Calculated properties

At the DFT-HSE06 level, an aluminum substitutional on indium in ZB indium phosphide shows a minimum Al–P interatomic distance in charge state 0 of 2.41 Å and an Al off-site displacement, q = 0 of 0.02 Å.